Computed values

At the vdW-DF-cx level, Y2Ti3MnAl4C2 (Fmmm) (remark: not the ground state) shows a density of electronic states g(E) within roughly 0.4 eV on either side of the Fermi level of 0.636 states/eV per atom, a degree of spin polarisation around E$_F$ of 14.22 % and a largest single-site spin moment (m$_{max}$) of 2.017 μ_B. At the HSE12s level, C40 Ge$_2$Ta shows a density of electronic states g(E) within roughly 0.4 eV on either side of the Fermi level of 0.267 states/eV per atom. According to HSE06, HfVN2 (P-6) (on the lattice of NbVN2) has a density of electronic states g(E) within roughly 0.4 eV on either side of the Fermi level of 0.450 states/eV per atom. At the optPBE-vdW level, Sc2NiAl8 (P4/mmm) shows a density of electronic states g(E) within roughly 0.4 eV on either side of the Fermi level of 0.326 states/eV per atom. At the PBEsol level, CuO$_8$PtRu$_2$ (Immm, #71) (-0.5% biaxial strain in the (100) plane) shows a density of electronic states g(E) within roughly 0.4 eV on either side of the Fermi level of 0.632 states/eV per atom, a total energy per atom referenced to zero strain of 0.490 meV atom⁻¹ and a mean biaxial stress (tension positive) of -1.554 GPa. At the PBEsol level, FeRuSc$_2$ (P4/mmm, #123) shows a density of electronic states g(E) within roughly 0.4 eV on either side of the Fermi level of 1.162 states/eV per atom, a degree of spin polarisation around E$_F$ of -55.35 %, an ω$_{max}$(Γ) of the simulation cell of 276.4 1/cm and a largest single-site spin moment (m$_{max}$) of 1.374 μ_B. According to r2SCAN, Hf$_6$N$_2$O (P$\bar{3}$1m, #162) has a density of electronic states g(E) within roughly 0.4 eV on either side of the Fermi level of 0.598 states/eV per atom. According to HSE12, HfTi3Zr4N2 (Fmmm) has a density of electronic states g(E) within roughly 0.4 eV on either side of the Fermi level of 0.605 states/eV per atom and a ΔE$_{mix}$ vs. P4/mmm Hf$_2$Zr$_2$N and P4/mmm Ti$_2$Zr$_2$N of 7.218 meV atom⁻¹. According to PBEsol, Ca3Mg3Ge2O2 (Fmm2) has a density of electronic states g(E) within roughly 0.4 eV on either side of the Fermi level of 0.109 states/eV per atom, a polycrystalline shear modulus in the Voigt-Reuss-Hill approximation of 48.18 GPa, an E$_{Hill}$ of 116.3 GPa, an ω$_{max}$(Γ) of the simulation cell of 426.9 1/cm, a ΔE$_{mix}$ vs. Imma Ca$_3$GeO and Imma Mg$_3$GeO of 10.30 meV atom⁻¹ and a Voigt-Reuss-Hill Poisson ratio ν$_{VRH}$ of 0.208. According to r2SCAN-L, Mo3Rh5 (Amm2) has a density of electronic states g(E) within roughly 0.4 eV on either side of the Fermi level of 0.832 states/eV per atom. According to rSCAN, cubic perovskite BaNbO3 (Pm-3m) has a density of electronic states g(E) within roughly 0.4 eV on either side of the Fermi level of 0.254 states/eV per atom. At the PBEsol level, N$_6$TaTi$_2$Zr$_3$ (P$\bar{3}$m1, #164) shows a density of electronic states g(E) within roughly 0.4 eV on either side of the Fermi level of 0.380 states/eV per atom, a polycrystalline shear modulus in the Voigt-Reuss-Hill approximation of 167.9 GPa, an E$_{Hill}$ of 421.6 GPa, an elastic modulus C$_{11}$ of 492.6 GPa, an elastic modulus C$_{12}$ of 152.4 GPa and an elastic modulus C$_{13}$ of 207.8 GPa. According to PBEsol+SOC, CoSi$_2$TaZr (F222, #22) has a density of electronic states g(E) within roughly 0.4 eV on either side of the Fermi level of 0.800 states/eV per atom, a largest single-site spin moment (m$_{max}$) of 1.017 μ_B and a largest magnitude of the atomic orbital moment μ$_L$ of 0.092 μ_B. At the HISS level, AgIn$_2$Sn$_2$ (Fmm2, #42) shows a density of electronic states g(E) within roughly 0.4 eV on either side of the Fermi level of 0.381 states/eV per atom. At the HISS level, AlIrPtTa (R3m, #160) (remark: doubtful: it relaxed to a cell whose proportions differ from the given one's by over 8%) shows a density of electronic states g(E) within roughly 0.4 eV on either side of the Fermi level of 0.369 states/eV per atom. At the optB88-vdW level, C$_3$GeSi$_5$Sn (Cm, #8) shows a density of electronic states g(E) within roughly 0.4 eV on either side of the Fermi level of 0.209 states/eV per atom. At the PBEsol level, Al$_2$C$_4$Mo$_3$V$_3$ (P$\bar{3}$m1, #164) (on the lattice of Ta3Mo3Al2C4) shows a density of electronic states g(E) within roughly 0.4 eV on either side of the Fermi level of 0.752 states/eV per atom. At the SCAN level, Al$_5$As$_6$In (P$\bar{3}$1m, #162) (-1% uniaxial strain along [1-100]) shows a density of electronic states g(E) within roughly 0.4 eV on either side of the Fermi level of 0.285 states/eV per atom. According to r2SCAN, Ge$_2$In$_2$Te$_7$ (Fd$\bar{3}$m, #227) has a density of electronic states g(E) within roughly 0.4 eV on either side of the Fermi level of 0.788 states/eV per atom. At the optB86b-vdW level, CoNb$_4$PdTi$_6$ (I4/mmm, #139) shows a density of electronic states g(E) within roughly 0.4 eV on either side of the Fermi level of 1.264 states/eV per atom. According to r2SCAN, AuMg$_2$PtSb$_2$ (P$\bar{4}$m2, #115) has a density of electronic states g(E) within roughly 0.4 eV on either side of the Fermi level of 0.227 states/eV per atom, a polycrystalline shear modulus in the Voigt-Reuss-Hill approximation of 42.69 GPa, an E$_{Hill}$ of 110.9 GPa, an ω$_{max}$(Γ) of the simulation cell of 251.7 1/cm, a ΔE$_{mix}$ vs. F$\bar{4}$3m MgPtSb and F$\bar{4}$3m MgAuSb of -30.66 meV atom⁻¹ and a Voigt-Reuss-Hill Poisson ratio ν$_{VRH}$ of 0.299. According to SCAN, AlMg$_3$ (Fmmm, #69) has a density of electronic states g(E) within roughly 0.4 eV on either side of the Fermi level of 0.402 states/eV per atom. At the OFR2 level, BaMgGa3 (F222) shows a density of electronic states g(E) within roughly 0.4 eV on either side of the Fermi level of 0.347 states/eV per atom. According to optPBE-vdW, Mo$_6$TiW$_4$Zr (C2/m, #12) (on the lattice of ZrTiV4Mo6) has a density of electronic states g(E) within roughly 0.4 eV on either side of the Fermi level of 0.613 states/eV per atom. At the vdW-DF2 level, AgAuCaGe$_2$ (F222, #22) shows a density of electronic states g(E) within roughly 0.4 eV on either side of the Fermi level of 0.376 states/eV per atom. At the HSE06+D3(BJ) level, Hf2Te5Se (Pm) shows a density of electronic states g(E) within roughly 0.4 eV on either side of the Fermi level of 0.222 states/eV per atom and a ΔE$_{mix}$ vs. P21/m HfSe$_3$ and P21/m HfTe$_3$ of 6.910 meV atom⁻¹. According to LDA+U, Gd$_3$OZr (P$\bar{4}$m2, #115) (-4.5% uniaxial strain along [001], other dimensions held) has a density of electronic states g(E) within roughly 0.4 eV on either side of the Fermi level of 0.873 states/eV per atom and a largest single-site spin moment (m$_{max}$) of 6.985 μ_B. According to LDA, Ru$_5$Si (P2/m, #10) has a density of electronic states g(E) within roughly 0.4 eV on either side of the Fermi level of 1.048 states/eV per atom. At the r2SCAN+SOC level, AuBiSr (F$\bar{4}$3m, #216) shows a density of electronic states g(E) within roughly 0.4 eV on either side of the Fermi level of 0.163 states/eV per atom. According to HSE06, Cu$_2$GeSe$_3$ (P31m, #157) has a density of electronic states g(E) within roughly 0.4 eV on either side of the Fermi level of 0.274 states/eV per atom. At the r2SCAN level, MoPt$_4$ (I4/m, #87) shows a density of electronic states g(E) within roughly 0.4 eV on either side of the Fermi level of 0.861 states/eV per atom. At the r2SCAN+SOC level, NiPd$_8$RuV$_2$ (C2/m, #12) (+1.6% uniaxial strain along [010]) shows a density of electronic states g(E) within roughly 0.4 eV on either side of the Fermi level of 1.060 states/eV per atom.